First-principles data

We ran DFT (PBEsol) on RhCu7 [Fm-3m] and found that its bulk modulus is 182 GPa.

We ran PET-OMat-S (machine-learned potential) on trigonal Ga8N5P3 [P3m1, #156] and found that its bulk modulus is 110 GPa.

When monoclinic GeTe8Ti3 [P2, #3] is calculated with DFT (PBEsol), the bulk modulus is 56 GPa.

We ran PET-OMAD-S (machine-learned potential) on tetragonal CN3Nb2V2 [P4mm, #99] and found that its bulk modulus is 293 GPa.

We ran SevenNet-0 (machine-learned potential) on cubic GaTa3 [Pm-3n, #223] and found that its bulk modulus is 192 GPa.

We ran PET-OMat-S (machine-learned potential) on tetragonal Al3CoRh2 [P4/mmm, #123] and found that its bulk modulus is 183 GPa.

We ran HSE06 hybrid DFT on tetragonal AgHfZr4 [P4/mmm, #123] and found that its bulk modulus is 98 GPa.

We ran DFT (PBEsol) on tetragonal BrCl5GeRb2 [I4mm, #107] and found that its bulk modulus is 13 GPa.

We ran SevenNet-l3i5 (machine-learned potential) on trigonal CsF6InZn [P312, #149] and found that its bulk modulus is 29 GPa.

We ran rVV10 on As4Se3SCl4 [Cm] and found that its bulk modulus is 27 GPa.

When TiMo3Ga2C2 [P3m1] is calculated with DFT (PBEsol), the bulk modulus is 196 GPa.

We ran vdW-DF3-opt2 on cubic Mg4STe3 [P-43m, #215] and found that its bulk modulus is 40 GPa.

When trigonal IrLaO6Po [P312, #149] is calculated with PET-MAD-S 1.6 (machine-learned potential), the bulk modulus is 116 GPa.

We ran optPBE-vdW on cubic BInZr3 [Pm-3m, #221] and found that its bulk modulus is 113 GPa.

We ran DFT-LDA on monoclinic B3GaP4 [Cm, #8] and found that its bulk modulus is 143 GPa.

We ran PET-OMat-S (machine-learned potential) on rhombohedral CaCu2Pt6Sr3 [R3m, #160] and found that its bulk modulus is 103 GPa.